First-principles data

crystal  symmetry  case  theory  remark  result  measured
Ta3B4  Immm  -  PET-MAD-S 1.6 (machine-learned potential)  -  formation energy -0.84 eV/atom  -
copper diselenide (CuSe$_2$)  No. 58  (100) face, 15.0 Å slab  rVV10  doubtful: it includes the strain energy of another functional's geometry  specific surface energy 0.54 J m⁻²  -
HfMgN$_2$(110) surface  No. 122  8.6 Å slab  PBEsol  -  ionization potential (IP) 4.00 eV  -
AlMo$_6$Si  No. 200  As$_\text{Si}$ defect, 1/4 substitution  PBE  -  lattice constant a 4.943 Å; average distance from the dopant site to its 12 nearest neighbors 2.780 Å; ΔV$_{atom}$/V$_{atom}$ 0.369 %  -
bismuth oxyselenide (Bi$_2$O$_2$Se)  No. 139  (101) face, 11.1 Å slab  HSE06+D3(BJ)  -  calculated minimum direct band gap 2.206 eV  -
AlIn$_2$PAs$_2$  No. 44  -  r2SCAN  -  direction-averaged hole mass m$_h$ (harmonic mean) 0.176 m0  -
TaSSe  No. 186  -  PBE+D3(BJ)  -  mean density of states in a window of roughly ±0.2 eV centred on E$_F$ 0.794 states/eV per atom  -
ScVC2  R-3m  (11-20) surface, 4.6 Å film  PBE  -  vacuum work function 3.94 eV  -
rhombohedral dibismuth triselenide  No. 166  nanosheet, 2-layer slab  PBE+D3(BJ)  -  ionization potential (IP) 5.57 eV  -
aluminium trifluoride (AlF$_3$)  No. 63  -  HSE06@PBE  -  calculated width of the largest electronic gap close to E$_F$ 9.704 eV; calculated occupied-unoccupied gap 9.704 eV  AlF3 (R-3c): band gap 11.0 eV (approximate value)
dhcp aluminium(0001) surface  -  6.9 Å slab  r2SCAN  -  specific surface energy 0.87 J m⁻²  Al (Fm-3m): mean surface energy 0.98 J/m²
ZnSn$_2$O$_3$(100) surface  No. 12  4.4 Å slab  LDA  -  CBM depth below vacuum 4.09 eV  -
MoHfN$_2$  No. 187  -  PET-OMat-S (machine-learned potential)  without LO-TO splitting  maximum zone-center phonon frequency (no LO-TO splitting) 580 1/cm  -
GeSiO4  P21  (001) surface, 14.3 Å film  PBE0@PBE  -  CBM depth below vacuum 4.66 eV  -
TlGaTeS  R3m  -  PBEsol+D3(BJ)-ATM  -  DOS at E$_F$ 0.241 states/eV per atom  -
ScGeBiTe4  R3m  -  HSE06  -  calculated E$_g$ 1.06 eV  -